- 4H-SiC (P63mc), O on C's site, 4H polytype, hexagonal (h) C site, charge +1, 1 unpaired electron: PBEsol (partly with r²SCAN force constants) + T-matrix (remark: not checked against measurements; the defect's scattering is probably a little low; a charged defect's resonance can depend on the cell's size; leaves out scattering by the defect's spin or reorientation; from a small supercell, whose images affect the defect strongly) f_res,min from the phonon scattering phase shifts, sharp or broad resonance 5.4 THz
- α-Al2O3 (R-3c), substitutional germanium on the aluminum site, charge -1: PBEsol (partly with r²SCAN force constants) + T-matrix (remark: not checked against measurements; the defect's scattering is probably a little low; a charged defect's resonance can depend on the cell's size) f_res,min from the phonon scattering phase shifts, sharp or broad resonance 3.9 THz